Relaxed structures from a DFT study of the etch step (*N)2(*NH)Si(CF3) + HF(g) → (*N)2SiF(CF3) + *NH2 (HF breaking the Si-N back bond (to *NH)) on β-Si3N4(0001) with 6.0 NH2 and 6.0 NH per nm²

They can include metastable forms, forms that only their symmetry keeps from distorting, and reference structures, such as a clean host or a free molecule. Many lattices were held, and may come from another functional. Learned potentials proposed many of the starting structures, and made any amorphous part.

A slab (1 C, 4 F, 44 H, 68 N and 45 Si atoms), relaxed in r2SCAN+rVV10 with the first 60 atoms held:
162
Lattice="13.1581 0 0 -6.5791 11.3953 0 0 0 25" pbc="T T F"
H 10.907 0.976 6
H 6.859 1.361 6
H 1.971 1.461 6
H 4.328 4.775 6
H 0.28 5.159 6
H 8.55 5.26 6
H -2.251 8.573 6
H 6.859 8.958 6
H 1.971 9.058 6
H 4.546 1.866 6.36
H -0.657 2.727 6.36
H 9.269 3.005 6.359
H -2.033 5.664 6.36
H 5.922 6.525 6.36
H 2.689 6.803 6.359
H 4.546 9.463 6.36
H -0.657 10.323 6.36
H -3.89 10.602 6.359
N 8.772 0 7.197
Si 10.487 0.212 7.197
Si 7.731 1.379 7.197
Si 1.52 2.207 7.197
N -0.203 2.392 7.197
N 4.609 2.426 7.197
N 8.752 2.779 7.197
N 2.193 3.798 7.197
Si 3.908 4.011 7.197
Si 1.152 5.177 7.197
Si 8.099 6.006 7.197
N -1.97 6.225 7.197
N 6.376 6.191 7.197
N 2.173 6.577 7.197
N -4.386 7.597 7.197
Si -2.672 7.809 7.197
Si 7.731 8.975 7.197
Si 1.52 9.804 7.197
N -0.203 9.989 7.197
N 4.609 10.023 7.197
N -4.406 10.375 7.197
N 4.386 0 8.649
N 10.985 1.02 8.649
N 1.97 1.372 8.649
N 6.783 1.406 8.649
Si 5.059 1.591 8.649
Si -1.152 2.42 8.649
Si 9.251 3.586 8.649
N -2.193 3.799 8.649
N 4.406 4.818 8.649
N 0.203 5.205 8.649
N 8.549 5.171 8.649
Si -1.52 5.389 8.649
Si 5.427 6.218 8.649
Si 2.672 7.384 8.649
N 4.386 7.597 8.649
N -2.173 8.617 8.649
N 1.97 8.969 8.649
N 6.782 9.003 8.649
Si 5.059 9.188 8.649
Si -1.152 10.017 8.649
Si -3.908 11.183 8.649
N 8.775 0 10.128
Si 10.494 0.199 10.102
Si 7.742 1.39 10.101
Si 1.506 2.212 10.092
N -0.219 2.384 10.098
N 4.616 2.415 10.095
N 8.762 2.793 10.094
N 2.19 3.799 10.121
Si 3.911 4.002 10.102
Si 1.156 5.191 10.101
Si 8.088 6.007 10.103
N -1.962 6.211 10.095
N 6.361 6.193 10.096
N 2.177 6.592 10.093
N -4.387 7.6 10.128
Si -2.664 7.797 10.103
Si 7.736 8.987 10.101
Si 1.506 9.805 10.101
N -0.217 9.989 10.093
N 4.618 10.009 10.095
N -4.401 10.39 10.095
N 1.965 1.375 11.549
N 4.395 0.002 11.638
N 10.996 0.991 11.561
N 6.801 1.415 11.555
Si 5.084 1.588 11.55
Si -1.167 2.401 11.559
Si 9.248 3.607 11.555
N -2.189 3.794 11.648
N 4.398 4.807 11.554
N 0.214 5.217 11.553
N 8.547 5.184 11.553
Si -1.506 5.385 11.559
Si 5.412 6.206 11.554
Si 2.66 7.4 11.555
N 4.379 7.595 11.642
N -2.167 8.6 11.555
N 1.948 8.975 11.555
N 6.79 9.025 11.562
Si 5.067 9.18 11.555
Si -1.161 10.002 11.554
Si -3.898 11.194 11.551
N -0.159 2.408 12.947
N 4.572 2.463 12.924
N 8.758 2.727 12.933
N 6.426 6.206 12.916
N -2.012 6.252 12.941
N 2.162 6.531 12.939
N -0.164 10.014 12.94
N 4.547 10.03 12.95
N -4.393 10.345 12.939
Si 10.472 0.222 13.027
Si 7.729 1.367 13.019
Si 1.532 2.24 12.968
Si 3.909 4.033 13.027
Si 1.139 5.166 13.019
Si 8.117 6.007 13.024
Si -2.677 7.824 13.022
Si 7.751 8.972 12.999
Si 1.528 9.804 13.02
N 2.2 3.804 13.139
N -4.385 7.605 13.16
N 2.188 11.392 13.177
H 9.51 2.688 13.623
H -0.495 3.096 13.625
H -2.425 5.629 13.637
H 2.916 6.49 13.626
H 4.051 9.399 13.587
H -3.65 10.312 13.639
H -0.521 10.671 13.633
H 4.455 1.86 13.729
H 5.998 6.577 13.759
H 5.967 9.651 14.309
N 10.906 1.123 14.43
N 6.739 1.319 14.438
N 0.154 5.053 14.423
N 8.668 5.194 14.44
N -2.255 8.723 14.433
N 2.104 8.977 14.42
H 8.372 4.23 14.523
N 4.29 4.892 14.459
N 6.792 9.07 14.485
H 11.887 1.288 14.606
H -0.514 5.783 14.623
H 1.799 8.026 14.577
H -1.276 8.912 14.598
C 1.867 1.428 14.727
H 6.219 2.154 14.674
H 5.215 5.159 14.761
F 3.081 0.864 14.986
F 0.941 0.507 15.108
H 6.477 7.881 15.171
H 7.352 9.578 15.168
H 10.434 0.831 15.276
H 7.226 0.977 15.257
H 0.605 4.7 15.256
H 3.693 4.7 15.253
H 8.397 5.707 15.274
H -2.714 8.405 15.277
H 2.108 9.515 15.276
F 1.742 2.432 15.655
F 6.292 6.973 15.674

A slab (1 C, 3 F, 43 H, 68 N and 45 Si atoms), relaxed in r2SCAN+rVV10 with the first 60 atoms held:
160
Lattice="13.1581 0 0 -6.5791 11.3953 0 0 0 25" pbc="T T F"
H 10.907 0.976 6
H 6.859 1.361 6
H 1.971 1.461 6
H 4.328 4.775 6
H 0.28 5.159 6
H 8.55 5.26 6
H -2.251 8.573 6
H 6.859 8.958 6
H 1.971 9.058 6
H 4.546 1.866 6.36
H -0.657 2.727 6.36
H 9.269 3.005 6.359
H -2.033 5.664 6.36
H 5.922 6.525 6.36
H 2.689 6.803 6.359
H 4.546 9.463 6.36
H -0.657 10.323 6.36
H -3.89 10.602 6.359
N 8.772 0 7.197
Si 10.487 0.212 7.197
Si 7.731 1.379 7.197
Si 1.52 2.207 7.197
N -0.203 2.392 7.197
N 4.609 2.426 7.197
N 8.752 2.779 7.197
N 2.193 3.798 7.197
Si 3.908 4.011 7.197
Si 1.152 5.177 7.197
Si 8.099 6.006 7.197
N -1.97 6.225 7.197
N 6.376 6.191 7.197
N 2.173 6.577 7.197
N -4.386 7.597 7.197
Si -2.672 7.809 7.197
Si 7.731 8.975 7.197
Si 1.52 9.804 7.197
N -0.203 9.989 7.197
N 4.609 10.023 7.197
N -4.406 10.375 7.197
N 4.386 0 8.649
N 10.985 1.02 8.649
N 1.97 1.372 8.649
N 6.783 1.406 8.649
Si 5.059 1.591 8.649
Si -1.152 2.42 8.649
Si 9.251 3.586 8.649
N -2.193 3.799 8.649
N 4.406 4.818 8.649
N 0.203 5.205 8.649
N 8.549 5.171 8.649
Si -1.52 5.389 8.649
Si 5.427 6.218 8.649
Si 2.672 7.384 8.649
N 4.386 7.597 8.649
N -2.173 8.617 8.649
N 1.97 8.969 8.649
N 6.782 9.003 8.649
Si 5.059 9.188 8.649
Si -1.152 10.017 8.649
Si -3.908 11.183 8.649
N 8.773 -0.001 10.128
Si 10.493 0.199 10.101
Si 7.74 1.389 10.101
Si 1.506 2.212 10.094
N -0.219 2.388 10.098
N 4.614 2.413 10.095
N 8.759 2.793 10.095
N 2.192 3.8 10.126
Si 3.913 4.001 10.101
Si 1.158 5.192 10.101
Si 8.085 6.007 10.101
N -1.962 6.211 10.094
N 6.36 6.19 10.094
N 2.182 6.591 10.095
N -4.386 7.597 10.128
Si -2.666 7.797 10.102
Si 7.737 8.986 10.102
Si 1.506 9.804 10.102
N -0.218 9.989 10.093
N 4.618 10.01 10.094
N -4.4 10.389 10.094
Si 5.078 1.583 11.549
N 10.985 1.002 11.556
N 1.961 1.374 11.551
N 6.796 1.415 11.553
Si -1.172 2.406 11.556
Si 9.244 3.606 11.556
N -2.194 3.8 11.649
N 4.409 4.803 11.554
N 0.215 5.217 11.554
N 8.532 5.179 11.556
Si -1.505 5.388 11.558
Si 5.417 6.209 11.558
Si 2.668 7.402 11.557
N 4.386 7.598 11.647
N -2.171 8.601 11.553
N 1.951 8.973 11.556
N 6.796 9.018 11.554
Si 5.077 9.186 11.557
Si -1.162 10.002 11.555
Si -3.907 11.189 11.556
N -2.191 11.393 11.644
N -0.167 2.412 12.945
N 4.563 2.456 12.924
N 8.748 2.73 12.937
N 6.419 6.219 12.941
N -2.012 6.258 12.937
N 2.17 6.525 12.938
N -0.158 10.013 12.936
N 4.565 10.055 12.936
N -4.418 10.346 12.942
Si 10.473 0.228 13.023
Si 7.724 1.365 13.017
Si 1.521 2.233 12.971
Si 3.901 4.028 13.018
Si 1.14 5.165 13.02
Si 8.116 6.017 13.018
Si -2.682 7.83 13.021
Si 7.721 8.974 13.023
Si 1.536 9.804 13.02
N 8.767 0 13.179
N 2.196 3.797 13.151
N -4.388 7.608 13.174
H 9.506 2.683 13.62
H -0.504 3.097 13.625
H -2.421 5.627 13.627
H 2.919 6.488 13.63
H 6.088 6.914 13.614
H 4.178 9.421 13.635
H -0.517 10.668 13.63
H 4.409 1.842 13.715
H -3.698 10.336 13.663
N 10.896 1.135 14.429
N 6.731 1.313 14.435
N 4.326 4.905 14.435
N 0.151 5.062 14.424
N 8.682 5.187 14.424
N -2.244 8.726 14.428
N 6.712 8.877 14.422
N 2.095 8.975 14.427
H 11.878 1.287 14.613
H 8.371 4.235 14.56
H 5.296 5.15 14.576
H -0.509 5.801 14.615
H 1.78 8.027 14.576
H -1.264 8.91 14.59
H 6.102 9.669 14.577
C 1.839 1.41 14.728
H 6.186 2.136 14.655
F 3.065 0.871 14.997
F 0.931 0.475 15.095
H 10.418 0.835 15.269
H 7.22 0.988 15.259
H 3.878 4.599 15.289
H 0.606 4.719 15.259
H 8.622 5.723 15.28
H -2.717 8.446 15.277
H 7.234 8.672 15.266
H 2.068 9.515 15.282
F 1.691 2.412 15.66
